DFT results

r2SCAN + SOC predicts that holes in Ge4As2Te7 (R-3m) (remark: The undoped crystal's own electrons and holes change the coefficient by 10 μV/K or more up to 10¹⁸ per cm³ at 300 K, up to 10¹⁹ at 600 K and up to 10²⁰ at 900 K, and the second set's often at heavier doping and lower temperature too. Those values hang on the gap, and on giving electrons and holes the same relaxation time. r2SCAN can close a real gap) has a maximum power factor per unit relaxation time (PF/τ) at 300 K of 24 ×10¹⁰ W/(m K² s), a maximum power factor per unit relaxation time (PF/τ) at 600 K of 51 ×10¹⁰ W/(m K² s) and a maximum power factor per unit relaxation time (PF/τ) at 900 K of 63 ×10¹⁰ W/(m K² s).
HSE06 + SOC gives CaTe$_2$ (I4/mcm) a S$_a$ (undoped, 300 K) of 12 μV/K.
r2SCAN + SOC gives B$_2$Hf$_3$Ir$_5$ (P4/mbm) (remark: The undoped crystal's own electrons and holes change the coefficient by 10 μV/K or more up to 10²¹ per cm³ at 300 K, up to 10²¹ at 600 K and up to 10²¹ at 900 K, and the second set's often at heavier doping and lower temperature too. Those values, of which some even have their sign reversed, hang on the overlap, and on giving electrons and holes the same relaxation time. r2SCAN can close a real gap. HSE06 gives these bands no gap) a thermoelectric power of the undoped crystal at 300 K of -1 μV/K.
r²SCAN predicts that the 193Ir Mössbauer spectrum of IrNi$_2$Zr (Pmmn) has a quadrupole splitting (QS) at the Ir site of -2.62 mm/s, a principal component of the electric field gradient at the iridium site of -16.0 ×10²¹ V/m² and an asymmetry parameter of the electric field gradient at Ir of 0.61.
r²SCAN gives NbIrPd (Cmcm) a principal component of the electric field gradient at the iridium site of 23.2 ×10²¹ V/m² and an asymmetry parameter of the electric field gradient at Ir of 0.07.
r²SCAN gives GaLaO$_5$Ti (C2/c) a m*$_{pol}$ (electron) of 4.0 m_0 and a polaron-renormalized hole effective mass of 9.6 m_0.
r2SCAN with HSE06 band edges gives a missing oxygen atom in Ga$_5$O$_{12}$Sc$_3$ (Ia$\bar{3}$d) (at the chemical potential limit most favorable to the defect) (remark: further charges may be stable) a midgap formation energy of 0.03 eV.
r2SCAN + SOC gives ordered Ta$_{0.5}$Nb$_{0.5}$Co$_3$ (Pmm2) a magneto-crystalline anisotropy energy density K$_{MCA}$ of 1.45 MJ/m³ and an E$_{MAE}$ of 0.15 meV per magnetic atom.
r2SCAN + SOC gives Fe2N (P-1) a magneto-crystalline anisotropy energy density K$_{MCA}$ of 1.02 MJ/m³, an E$_{MAE}$ of 0.097 meV per magnetic atom, a μ₀H_K of 2.1 T, a magnetic hardness parameter of 0.95 and a theoretical limit of the magnetic energy product (BH)_max of 282 kJ/m³.
r²SCAN gives La$_6$NiPt$_2$ (P2$_1$/c) a principal component of the electric field gradient at the platinum site of -20.1 ×10²¹ V/m² and an asymmetry parameter of the electric field gradient at Pt of 0.74.
HSE06 + SOC gives electrons in NbNiTe$_5$ (Cmcm) a thermoelectric power (TEP) at 900 K with doping of 1e+18 per cubic centimetre of -2 μV/K, a thermoelectric power (TEP) at 900 K with doping of 1e+19 per cubic centimetre of -2 μV/K, a thermoelectric power (TEP) at 900 K with doping of 1e+20 per cubic centimetre of -2 μV/K and a thermoelectric power (TEP) at 900 K with doping of 1e+21 per cubic centimetre of -2 μV/K.
r2SCAN+rVV10 gives Pm-3m ScRh3(111) on P3221 SiO2(10-10) (remark: this method failed a lab check: work of separation) an ideal work of separation of 2.39 J m-2.